Q: What does r2SCAN+rVV10 give for the reaction C2H3O2* + H2O → AcOH + OH* at a full inhibitor layer of acetic acid (bound by AcOH + OH* → C2H3O2* + H2O; 3.4 per nm²) on a-SiO₂ with a surface OH coverage of 4.1 per nm² (1.45 nm² supercell) (remark: this method missed its lab check on layers' densities and losses; one patch of a glass that a learned potential made; the saddle covers only part of the step; the slab has a lower form)?
A: The transition-state energy relative to the adsorbed state is 0.53 eV and the transition-state energy referenced to the reactants at infinite separation is -0.09 eV.

Q: What does transition-state theory on optB88-vdW//r2SCAN+rVV10 give for the reaction Hf(OtBu)4 → Hf(OtBu)3* + OtBu* (Hf(OtBu)4 = tetrakis(tert-butoxo)hafnium) at a full inhibitor layer of butanethiol (bound by BuSH → C4H9S* + ½ H2; 5.7 per nm²), less one molecule per cell, on bare Ru(0001) (1.57 nm² cell, gas at 10 Pa) (remark: not checked against measurements; from a constrained structure, not a true saddle; the inhibitors move aside, over an unknown barrier; with estimated vibrations)?
A: The log10 of the rate constant from the adsorbed state in s⁻¹ at 250 °C is -50.4.

Q: What does rev-vdW-DF2//r2SCAN+rVV10 give for Cr(CO)6 adsorbed on β-Si3N4(0001) with 6.0 NH2 and 6.0 NH per nm² (coverage 0.67 per nm², intact) (remark: not checked against measurements)?
A: The adsorbate binding energy Eb (more negative = stronger binding) is -0.33 eV.

Task: estimate the r2SCAN+rVV10 result for a zero-bias MIM junction of FE HfO₂(001) (Pca2_1) with Mo(110) on both sides (6 cation layers in the film, Mo (bcc, Im-3m) strained to the film's in-plane lattice, sharp-interface monodomain model, P defined with respect to cubic fluorite) (remark: not checked against measurements).
Answer: average out-of-plane polar off-centering of cations relative to anions in the bulk 0.29 angstrom

Task: estimate the hybrid DFT (HSE06) result for an O vacancy near the interface of the (001) face of monoclinic HfO₂ on amorphous SiO₂ (m-HfO₂, 5.9 Å from interface 2, 3×Hf coordination) (remark: one site in one model; this method missed its lab check).
Answer: VBM-referenced vertical level of monoclinic HfO₂, charge +2 to +1 5.08 eV, ionic relaxation energy in charge state +1 after a vertical transition from charge state +2 1.30 eV, VBM-referenced vertical level of monoclinic HfO₂, charge +1 to +2 2.42 eV, ionic relaxation energy in charge state +2 after a vertical transition from charge state +1 1.37 eV and ΔQ (+2/+1) 4.0 amu^½ Å

Q: What does B2GP-PLYP-D3(BJ)//ωB97X-D3(BJ) give for the ionizing electron–molecule collision e + Al(NCO) → NCO + Al⁺ + 2e in the gas phase (remark: not checked against measurements)?
A: The thermochemical onset at 0 K is 11.26 eV.

Task: estimate the r2SCAN+rVV10 result for HfO₂:Y (12.5 cat%) in the monoclinic P21/c phase with compensating V_O on 3.12% of sites (coherent with the (111) plane of the polar phase at +2% biaxial strain, in its own most stable orientation, one SQS supercell (Hf₂₈Y₄O₆₂)).
Answer: density 9.688 g/cm^3 and effective polar phonon frequency 332 cm^-1

Task: estimate the PBE0-D3(BJ)//ωB97X-D3(BJ) result for the gas-phase DEA channel NCl₃ + e⁻ → NCl₂⁻ (as loosely bound fragments) + Cl (remark: not checked against measurements).
Answer: thermochemical onset at 0 K -0.67 eV

Q: What does r2SCAN ΔSCF on r2SCAN+rVV10 geometries give for a surface Hf atom (bonded to 6 O, and to O of the adsorbate; 1.1 Å below the adsorbate-free surface's top heavy atom) beside reacted acetylacetone (enol) (split into C5H7O2 (on Hf) and H (on O)) on clean m-HfO₂(001) (surface coverage 0.95 nm⁻²) (remark: its lab check passed, but had no case like this; the surface is metastable, as it has a lower form; its calibration, in a metal, may not carry over; other products may be lower; less sure for a transition metal in a compound)?
A: The Hf 4f7/2 XPS binding energy referred to the vacuum level of the surface before adsorption and calibrated to a single measured peak is 22.06 eV.

Q: What does r2SCAN-D4//ωB97X-D3(BJ) give for the gas-phase dissociation Et2S → CH3CH2SCH2 + CH3 (parent molecule: diethyl sulfide) (remark: not checked against measurements)?
A: The ΔE_diss(0 K) is 3.07 eV.

Task: estimate the r2SCAN+rVV10//rev-vdW-DF2 result for N(CH₃)₂ overlayer on TiN(100) with both N and Ti exposed (surface cell area 1.07 nm²) (remark: not checked against measurements; the surface itself rearranges; a forced packing, past saturation).
Answer: mean formation energy per adsorbate at 7.5 per nm², referenced to CH₄(g), NH₃(g) and H₂(g) 2.78 eV

Q: What does PBEsol on r2SCAN geometries give for Ru on W's site in amorphous WN (mean over sites) (remark: not checked against measurements; a learned potential made the glass; some hops differ from the host atom's; sites were chosen for an easy hop of the host's atom)?
A: The binding energy to a neighboring W vacancy (positive = attractive) is -0.09 eV and the vacancy-hop activation energy relative to W self-diffusion (migration barrier difference minus binding energy) is -0.34 eV.

Q: What does ωB97M-V//ωB97X-D3(BJ) give for gaseous MoCpF2 (name: (cyclopentadienyl)difluoromolybdenum) (remark: a ground state's spin is unsure)?
A: The electronic energy of the doublet relative to the quartet is -0.04 eV.

Task: estimate the r2SCAN on r2SCAN+rVV10 geometries result for polar orthorhombic Pca2₁ HfO₂ with La on an Hf site paired with a vacant O site at the 180° domain wall on (010) (with tetragonal displacements continuing across the wall and no slip of the polar layers, defect associate of charge +1 occupying (0, 0, 0) and (0.25, -0.25, -0.25) in reduced coordinates of the nonpolar parent, 3-fold coordinated oxygen site, 53 Å² of wall per associate) (remark: not checked against measurements; the defect's form is only metastable; uncorrected for its images' field, which can attract the wall; the defect changes its form as the wall passes).
Answer: abs(ΔE) between the two domains 0.457 eV

Q: What does DFT-PBEsol give for B at the Ir/TiN coincidence phase boundary with (111) planes facing each other and N-terminated TiN (A = 1.02 nm² per solute, coincidence lattice of 16:13 surface meshes, azimuthal rotation 13.9°, TiN strained by 0.8% and 0.8%) (remark: not checked against measurements; an idealized interface, with no sites tried inside the TiN)?
A: The min E_seg vs. interstitial solute in bulk Ir (E_seg < 0: segregation favored) is -1.53 eV.

Q: What does r2SCAN with HSE06 band edges give for Wᵢ in c-BAs (remark: a lower state may be missing; a charge may not be stable)?
A: The max. stable charge state q is 2 e.

Task: estimate the CCSD(T)//ωB97X-D3(BJ) result for the gas-phase dissociative electron attachment e⁻ + Sb(SiMe3)2 → Sb(SiMe3) + SiMe3⁻ (remark: not checked against measurements).
Answer: thermochemical onset at 0 K 1.56 eV

Q: What does rev-vdW-DF2 give for COOH* dissociation to CO₂* + H* over the hexagonal MoSi₂(101̄1) surface with Si termination (remark: not checked against measurements; the surface itself rearranges)?
A: The reaction energy with each species adsorbed separately is -0.28 eV.

Task: estimate the DFT (r2SCAN) result for Si (space group Fd3̄m, No. 227) (shear plane (111), shear direction [112̄], constant isotropic confining pressure 4 GPa, all other stresses relaxed, stress and strain zeroed after pressurization).
Answer: shear stress based on instantaneous area at a shear strain γ of 42% 8.23 GPa

Task: estimate the r2SCAN+rVV10 result for Hf₀.₅Zr₀.₅O₂:Er (6.25 cat%) in the monoclinic P21/c phase with compensating V_O on 1.56% of sites (coherent with the (001) plane of the polar phase at -2% biaxial strain, in its own most stable orientation, one SQS supercell (Hf₁₅Zr₁₅Er₂O₆₃)) (remark: not checked against measurements).
Answer: pseudocubic lattice parameter, shortest axis 4.953 angstrom, intermediate pseudocubic lattice parameter 5.155 angstrom and longest pseudocubic lattice parameter 5.380 angstrom

Q: What does DFT (LDA) give for tetragonal P42/nmc ZrO₂ containing 12.5 Y atoms per 100 cation sites and 3.12 compensating vacancies per 100 O sites (dopants successively filling adjacent cation sheets normal to the polar phase's [010] direction) (Zr₂₈Y₄O₆₂ supercell, zero stress)?
A: The pseudocubic lattice parameter, shortest axis is 5.078 angstrom, the intermediate pseudocubic lattice parameter is 5.080 angstrom and the longest pseudocubic lattice parameter is 5.089 angstrom.

Q: What does rev-vdW-DF2 give for Cu_3 cluster supported on a MoTe₂ monolayer (lowest-energy structure found, unreacted with the surface) (remark: the same calculation in r2SCAN+rVV10 missed its lab check)?
A: The per-atom dissociation energy of the supported cluster into isolated adatoms is 0.58 eV, the energy cost of splitting off one atom as an isolated adatom is 0.94 eV, the formation energy per atom relative to the bulk metal is 1.66 eV and the binding energy per atom relative to free atoms (positive = bound) is 1.94 eV.

Q: What does RPBE give for Mo substituting for Ni at the Σ3 (111)[11̄0] symmetric tilt grain boundary in NiAl with the CsCl structure (area per solute atom of 0.57 nm²) (remark: not checked against measurements)?
A: The Rice-Wang ΔW_sep per solute, most favorable free-surface site on either side of the fracture (< 0 embrittling) is 0.09 eV.

Q: What does PBE0-D3(BJ)//ωB97X-D3(BJ) give for gas-phase negative ion formation via e⁻ + RhF₃ → RhF₂⁻ + F (remark: not checked against measurements)?
A: The thermochemical onset at 0 K is 0.10 eV.